DFT results

LDA gives a cadmium atom occupying an indium lattice site (next to 3 N) in monoclinic In₃GaN₃As (Pm, monoclinic) (16.7% Cd substitution) a density of states within about 0.4 eV of the Fermi energy of 0.101 states/eV per atom.
r²SCAN gives orthorhombic TiCoCuAl (Pmm2, orthorhombic) an enthalpy of formation of -0.2 eV atom⁻¹.
HSE06@PBE predicts that zincblende SiSn (110) (H-terminated 6.4 Å slab) has a conduction band minimum below the vacuum level of 3.0 eV.
HSE06@PBE gives trigonal MgZn₂S₃ (P3m1, trigonal) a calculated largest gap near EF of 3.538 eV and a calculated E_gap (HOMO-LUMO) of 3.538 eV.
GGA-PBEsol predicts that a zirconium atom occupying a hafnium lattice site (next to 2 C and 4 N) in orthorhombic Hf₄CN₃ (Cmmm, orthorhombic) (25% Zr substitution) has a density of states within about 0.4 eV of the Fermi energy of 0.261 states/eV per atom.
PET-OMat-S (machine-learned potential) gives cubic WMn₂Sn (110) (Fm3̄m, cubic) (8.6-Å-thick slab) a surface formation energy of 1.7 J/m2.
GGA-PBEsol predicts that the (001) surface of HfVSe4 (P21/c) (11.9 Å film) has a density of states within about 0.2 eV of the Fermi energy of 0.446 states/eV per atom, a spin polarization near the Fermi level of 85.89 % and a maximum atom-resolved spin moment of 1.337 μB.
LDA gives AuCu I (110) (8.0-Å-thick slab) a density of states within about 0.2 eV of the Fermi energy of 0.289 states/eV per atom.
HSE06@PBE predicts that trigonal InGaP₂ (112̄0) (P3m1, trigonal) (4.0-Å-thick slab) has a calculated direct band gap of 2.685 eV. In the lab, bulk Ga0.5In0.5P (alloy, F-43m) shows a band gap of 1.98 eV.
GGA-PBEsol predicts that Si6GeC3Sn2 (P1) has a mean bond length at the C site for 4-fold coordination of 1.995 Å.
GGA-PBE predicts that a (110) slab of BN (ca. 8 Å thick, outermost boron exchanged for indium) has a work function φ of 3.9 eV.
GGA-PBE gives an aluminum atom occupying an indium lattice site in tetragonal Sc₃InN₄ (I4/mmm, tetragonal) (on 1 of 4 sublattice sites) a cell parameter a of 4.532 Å, a length of lattice vector c of 9.083 Å, a ⟨d⟩ from the doped site to its 6 NNs of 2.175 Å and a relative change in volume per atom of -2.269 %.